Computed values

- hexagonal NpCl₃(0001) (space group #176), 8.4-Å-thick slab: GGA-PBEsol total magnetic moment per atom 1.00 μB per atom
- Hf3Ru4Fe (space group P4/mmm), neutral Hf vacancy (8-fold site), 32-atom cell: GGA-PBEsol density of states within about 0.4 eV of the Fermi energy 0.688 states/eV per atom, spin polarisation near the Fermi level 15.63 %, largest local magnetic moment (spin contribution) 3.137 Bohr magnetons
- monoclinic Pd₇Fe₅ (space group #12): GGA-PBEsol (remark: without LO-TO splitting) highest-frequency Γ mode without LO–TO splitting 259 cm-1
- Co4Ni (space group I4/m), (110) surface, 3.9 Å film: PBEsol+SOC density of states within about 0.2 eV of the Fermi energy 1.261 states/eV per atom, largest local magnetic moment (spin contribution) 1.914 Bohr magnetons, maximum absolute m_orb over all atomic sites 0.100 Bohr magnetons